RuPt [P4/mmm] by GGA-PBE -> product of resistivity and electron mean free path along the c direction 3.406 10⁻¹⁶ Ω m²
IrO2 [P42/mnm] by GGA-PBE -> product of resistivity and electron mean free path along the c direction 16.04 10⁻¹⁶ Ω m²
TiCo [R-3m] by GGA-PBE -> product of resistivity and electron mean free path along the c direction 11.08 10⁻¹⁶ Ω m²
ordered Al0.5In0.5 [P4/mmm] by LDA -> product of resistivity and electron mean free path along the c direction 5.033 10⁻¹⁶ Ω m²